crystal	symmetry	system	functional	remark	result
Na2[B(OH)4]Cl	P4/nmm	at T = 300 K	r2SCAN meta-GGA	-	heat capacity weighted anharmonic linewidth percent of frequency 2.5
VO2F	Cc	-	r2SCAN meta-GGA	-	rms displacement at 298 K (V, a) 0.077 Å; rms displacement at 298 K (V, b) 0.071 Å; rms displacement at 298 K (V, c) 0.067 Å; rms displacement at 298 K (O, a) 0.104 Å; rms displacement at 298 K (O, b) 0.102 Å; rms displacement at 298 K (O, c) 0.097 Å
ZrTeS4	Pmn21	-	r²SCAN+rVV10 shifted to the HSE06 gap	-	direct absorption at 589 nm 18 per μm
K6FeF12	R-3	-	r²SCAN+U	-	hole mass (in the ab plane) 42 m_e
LaTe2	Pma2	electrons	r²SCAN + SOC	The undoped crystal's own electrons and holes change the coefficient by 10 μV/K or more up to 10²⁰ per cm³ at 300 K, up to 10²⁰ at 600 K and up to 10²¹ at 900 K, and the second set's often at heavier doping and lower temperature too. Those values, of which some even have their sign reversed, hang on the overlap, and on giving electrons and holes the same relaxation time. r2SCAN can close a real gap. HSE06 gives these bands no gap	Seebeck coefficient at 600 K (doping 1e+20 per cm³) 39 μV/K
a-Co-P-Y (16 at.% P and 8 at.% Y, balance Co)	-	-	r2SCAN meta-GGA	a learned potential made the glass; the density missed its lab check	mean coordination by solid-angle shells 11.895; mean bond length by solid-angle shells 2.571 Å
CaAgVO4	Pnma	at T = 300 K	r2SCAN meta-GGA	-	four phonon percent of heat carrying phonons scattering 13; tunnelling percent of conductivity 26
Ag(111) bonded to lithium niobate-structured LiTaO3(11−20)	-	-	r²SCAN+rVV10	this method failed a lab check: a work of adhesion's change between two substrates	work of separation 0.49 J/m²; work of adhesion (at most twice the metal's surface energy) 0.49 J/m²; contact angle 127 degrees
Ti3Ge	Cmcm	-	r2SCAN meta-GGA	-	universal anisotropy index 0.48
AgCuHgSiSe4	I-4	manganese substituting for copper (Mn_Cu), defect formation energy minimized over growth conditions	r²SCAN with HSE06 band edges	further charges may be stable	formation energy with Fermi level at valence band top (charge +1) -0.41 eV
NaVSi2O6 pyroxene	-	-	r²SCAN + SOC	-	magnetic anisotropy constant 0.0059 MJ/m³; magnetic anisotropy energy 0.0039 meV per magnetic atom
Na5CoO2Te	P4/mmm	-	r²SCAN + SOC	-	magnetic anisotropy constant -0.71 MJ/m³; magnetic anisotropy energy -0.82 meV per magnetic atom
chalcopyrite CuAlSe2	I-42d	-	r2SCAN meta-GGA	signs depend on the cell's orientation	Pockels coefficient (r41) -0.74 pm/V; Pockels coefficient (r63) -0.62 pm/V
In0.25Ga0.75Sb/In0.75Al0.25As0.6875Sb0.3125 on InP0.75Sb0.25(110)	-	-	HSE06 + SOC	-	calculated first layer's gap 0.429 eV
Ca3NS	C2/c	-	HSE06 hybrid DFT	-	calculated least direct gap 0.98 eV
orthorhombic Bi2SiO5	Cmc21	aluminum substituting for silicon (Al_Si), defect formation energy minimized over growth conditions	r²SCAN with HSE06 band edges	further charges may be stable	formation energy with Fermi level in mid gap -0.17 eV
Pd14AuZn	Amm2	197Au Mössbauer effect	r2SCAN meta-GGA	-	quadrupole splitting (Au) 0.90 mm/s; field gradient Vzz (Au) 8.42 ×10²¹ V/m²; field gradient's asymmetry (Au) 0.25
InN	-	nitrogen interstitial (N_i), assuming phase equilibrium with the bulk decomposition products	r²SCAN with HSE06 band edges	further charges may be stable	formation energy with Fermi level at valence band top (charge +3) 1.05 eV
ordered Ga0.5Al0.5Sb	R3m	hydrogen interstitial (H_i)	DD-RSH-CAM	-	transition level above valence band (+1/-1) 0.46 eV; transition level below conduction band (+1/-1) 0.70 eV
La2CoPd	Amm2	-	r²SCAN + SOC	-	magnetic anisotropy constant 0.12 MJ/m³; magnetic anisotropy energy 0.073 meV per magnetic atom
Y3Ru2Au	P4/mmm	-	r2SCAN meta-GGA	-	field gradient Vzz (Au) -15.2 ×10²¹ V/m²; field gradient's asymmetry (Au) 0.00
RbErSnTe3	P21/m	-	r²SCAN+rVV10 shifted to the HSE06 gap	4f levels left out	direct absorption at 589 nm 20 per μm
La2Mg4RuIr	Amm2	193Ir Mössbauer effect	r2SCAN meta-GGA	-	quadrupole splitting (Ir) 4.64 mm/s; field gradient Vzz (Ir) 29.5 ×10²¹ V/m²; field gradient's asymmetry (Ir) 0.36
Ta2Ir2AlSb	I-42d	-	r2SCAN meta-GGA	-	quadrupole coupling size (Ir) 326 MHz; highest NQR line (Ir) 180 MHz
MgBr2	P-3m1	-	r²SCAN + SOC	-	valence split off energy 0.55 eV
Y2Au2Zn3	C2/m	-	r2SCAN meta-GGA	-	field gradient Vzz (Au) 14.5 ×10²¹ V/m²; field gradient's asymmetry (Au) 0.55; quadrupole coupling size (Au) 191 MHz; highest NQR line (Au) 100 MHz
Ba2LaMnSe5	Cmc21	-	r²SCAN+rVV10	-	rms displacement along one axis at 0 K (Ba) 0.041 Å; rms displacement along one axis at 0 K (La) 0.039 Å; rms displacement along one axis at 0 K (Mn) 0.051 Å; rms displacement along one axis at 0 K (Se) 0.048 Å
a-Fe-B-Al (27 at.% B and 5 at.% Al, balance Fe)	-	-	r2SCAN meta-GGA	a learned potential made the glass	Young's modulus 169.758 GPa
SmCo2Ge2	I4/mmm	-	r2SCAN meta-GGA	-	Neel temperature without 4f moments 142 K; mean field temperature without 4f moments 208 K; magnon bandwidth 217 meV; fastest magnon speed 89 km/s; slowest magnon speed 27 km/s
Y2Co15Al2	R-3m	-	r²SCAN + SOC	-	magnetic anisotropy constant 0.35 MJ/m³; magnetic anisotropy energy 0.035 meV per magnetic atom; magnetic anisotropy field 0.78 T; magnetic hardness parameter 0.59; bound on the energy product 247 kJ/m³
Fr2FeF6	I4/mmm	-	r²SCAN + SOC	-	magnetic anisotropy constant -0.95 MJ/m³; magnetic anisotropy energy -1.1 meV per magnetic atom
K3AgCu2Br8	P-3m1	-	HSE06 hybrid DFT	-	sizes of the largest moments within atomic spheres (Cu) 0.55 μB